Formula, Space group, System, Theory, Remark, Result, lab value
Ge2Na6Se7, "C2/c, monoclinic", -, r²SCAN+rVV10, -, calculated E_g 2.2 eV, -
Al7La8MgO24, "Pm-3m, cubic", neutral O-site vacancy, r2SCAN, -, ΔM_tot per vacancy 0.00 μ_B, -
RbKMn2Ga4(PO4)6·4H2O, C2, neutral Mn vacancy, r²SCAN+U, -, ΔM_tot per vacancy -7 μ_B, -
ordered Mg0.125Zn0.875O, "P3m1, trigonal", -, r2SCAN, -, formation energy from the elements -1.8 eV/atom, -
zinc gallium sulfide (ZnGa2S4), "P-42m, tetragonal", -, r²SCAN+rVV10, -, density 3.87 g/cm³; energy above the lowest-energy combination of other phases 7 meV per atom; E_coh per atom 3.75 eV/atom, "ZnGa2S4 (defect chalcopyrite, I-4): density 3.8 g/cm³ (structure assignment uncertain)"
C15 LuFe2, Fd-3m, -, r2SCAN, -, mean E_vac for a set of vacancies 1.80 eV, -
Ca35N12RuTe18, "P1, triclinic", -, r²SCAN+rVV10, -, density 4.08 g/cm³; energy above the lowest-energy combination of other phases 49 meV per atom; E_coh per atom 4.34 eV/atom, -
Al2O12Si4, "P-1, triclinic", -, "the RPA on parting layers (on PBEsol's orbitals, with r²SCAN+rVV10's spacing and relaxation)", -, exfoliation energy in the random phase approximation 7.9 meV/Å^2, -
HgTe3Zn2, "Imm2, orthorhombic", -, HSE06+D3, -, calculated E_g 1.5 eV, -
AgIn3Sb2Te2, "P-4m2, tetragonal", -, HSE06, -, calculated E_g^dir 0.44 eV; calculated band gap with SOC 0.21 eV, -
Al7Co2Fe2, "C2/m, monoclinic", -, r2SCAN, -, elongation ratio of the Wulff shape 1.16; Wulff shape flatness 1.051; Wulff area fraction of the main facet family 24 %; average surface energy of the equilibrium crystal shape 1.76 J/m²; formation energy of a 5-nanometer particle -0.116 eV/atom; Wulff crystal sphericity 0.95, -
brownmillerite-type Ca2Co2O5, "Pbcm, orthorhombic", -, r²SCAN+U, -, density 4.32 g/cm³; energy above the lowest-energy combination of other phases 70 meV per atom; density of states at the Fermi level 0.09 per eV per atom, -
(0001)-oriented ilmenite-type magnesium metagermanate surface, "R-3, rhombohedral", -, r²SCAN+U, -, surface energy 1.1 J/m², -
KRbS3Si, "C2/m, monoclinic", -, HSE06, -, formation energy from the elements -1.2 eV/atom, -
GeNbRu2, "I4/mmm, tetragonal", -, r2SCAN, the magnetic order is undecided, maximum on-site magnetic moment 0.39 μ_B; saturation magnetization 0.17 T; unsigned degree of spin polarisation at E_F 84 %; energy change from FM to the most stable non-FM ordering 0.0 meV per magnetic atom, -
LiMn3O6, "I41/amd, tetragonal", -, r2SCAN, -, formation energy from the elements -2.1 eV/atom, -